Task: estimate the DFT-r2SCAN result for the (010) surface of TiW3 (Immm).
Answer: surface energy per unit area 3.12 J/m^2